Calculated properties

zinc tin phosphide (100) [I-42d]/cadmium tin phosphide (100) [I-42d] heterostructure, coincidence cell 2
functional: r2SCAN+rVV10 with dielectric-dependent hybrid r2SCAN band edges
remark: not checked against measurements
valence offset (film less substrate): 0.08 eV
conduction offset (film less substrate): 0.57 eV

antimony(0001)/FeB-structured titanium monosilicide (110)
functional: r2SCAN+rVV10
work of separation: 1.25 J/m²
work of adhesion (at most twice the metal's surface energy): 0.60 J/m²
contact angle: 0 degrees
spacing: 1.42 Å

dititanium nitride (111) [P42/mnm]/barium orthovanadate (01-15) [R-3m] junction
functional: r2SCAN+rVV10
remark: this method failed a lab check: work of separation
work of separation: 2.05 J/m²

germanium difluoride (101) [P212121]/ferric oxide (0001) [R-3c] junction
functional: r2SCAN+rVV10
work of separation: 1.11 J/m²
shortest distance across: 1.88 Å
interface dipole: 1.41 eV